Computed values

Formula, Case, Theory, Remark, Result
the gas-phase dissociative electron attachment e⁻ + CuCl(thf) → Cu(thf) + Cl⁻, thf: tetrahydrofuran, PBE0-D3(BJ)//ωB97X-D3(BJ), not checked against measurements, thermochemical reaction threshold ΔE(0 K) 1.24 eV
gaseous SnH2(SiH3), name: dihydrido(silyl)tin, ωB97M-V without VV10//ωB97X-D3(BJ), not checked against measurements, mean electronic polarisability at zero frequency 11.8 Å³
clean AlN(0001)-2×2 with Al adatoms, "neutral Ga atom on Al's site, 1.00 nm² cell", HSE06-D3(BJ)//r2SCAN+rVV10, "its k-points omit Γ, so the gap may be too wide", "theoretical gap of the thin slab with its surface states (with Ga in the top atomic layer (a threefold site)) 1.57 eV; highest occupied level of the slab (with Ga in the top atomic layer (a threefold site), relative to vacuum) -4.64 eV; lowest unoccupied level of the slab (with Ga in the top atomic layer (a threefold site), relative to vacuum) -3.07 eV; theoretical gap of the thin slab with its surface states (with Ga in the third atomic layer) 1.85 eV; highest occupied level of the slab (with Ga in the third atomic layer, relative to vacuum) -4.65 eV; lowest unoccupied level of the slab (with Ga in the third atomic layer, relative to vacuum) -2.80 eV"
wurtzite GaN with Sc on 50% of the cation sites, "(0001) film at -1% biaxial strain, one quasi-random Ga24Sc24N48 cell, uniform polarization reversal through the layered hexagonal structure", r2SCAN+rVV10, not checked against measurements, "ferroelectric switching energy barrier 228.0 meV per formula unit; relative energy of the reversed state (initial state = 0, dopants not redistributed) 1.4 meV per formula unit"
individual Au adatom on the (2×1) reconstruction of Si(100) with all dimer atoms singly H-terminated, -, r2SCAN+rVV10, this method missed its lab check on barriers, "E_d (hopping, easiest direction) 0.909 eV"
gaseous IF7, name: iodine heptafluoride, ωB97M-V//ωB97X-D3(BJ), -, proportion of F 2p character in the vertically ionised molecular orbital 100 %; r.m.s. radius of the orbital that loses an electron on vertical ionisation 2.0 Å
Zn(C2H5)* + MoF6* → Zn(C2H5)F* + MoF5* on Mo(110), -, rev-vdW-DF2, "this method puts whole depositions too far uphill; an adsorbed state has a lower form, perhaps behind a barrier", ΔE_rxn (species adsorbed separately) -1.46 eV
θ-tantalum(III) nitride, "(0001) top surface, current in that plane and perpendicular to [11-20], single crystal with fully diffuse surfaces", r2SCAN + a Boltzmann size-effect model, not checked against measurements; its bulk resistivity comes from a calculation that missed its lab check, resistivity of a 5 nm wide square wire at 295 K 379 μΩ-cm; resistivity of a 10 nm wide square wire at 295 K 212 μΩ-cm; resistivity of a 20 nm wide square wire at 295 K 124 μΩ-cm
gaseous Ru(C2H5)Cp(CO), -, ωB97X-D3(BJ), -, permanent dipole moment 2.50 D
Ir adatom on a free-standing 1T-PtSe2 monolayer containing a single top-layer Se vacancy, where it lands from below, r2SCAN+rVV10, the spin state depends on the k-mesh, local magnetic moment on the Ir atom from Hirshfeld partitioning 1.07 μ_B; total spin moment M_tot 3 μ_B
amorphous InGaZnO_x (In/Ga/Zn molar ratio 1/3/6), "O atom (bonded to 1 In, 1 Ga and 1 Zn; 2.91 Å from the defect) at interstitial H (charge -1; as H on metal; nearest metals Ga at 1.6 Å, Zn at 2.0 Å, Zn at 2.1 Å, Zn at 3.2 Å and Zn at 3.3 Å)", HSE06 on r2SCAN geometries, such values missed their lab check; a learned potential made the glass; usually not the lowest form at this charge, ¹⁷O quadrupolar coupling constant C_Q 6.60 MHz
"Si–O bond scission in aqueous Si(OSiH3)(OH)2-OSiH3, a molecular model of SiO2, by H2O with the aid of H2SO4", "3 further explicit waters, etchant at 1 mol/L, its parts already together, associative path", PBE0-D3(BJ)/SMD//B3LYP-D4, this method missed its lab check, G(product complex) − G(separated reactants) at 25 °C 35.8 kJ/mol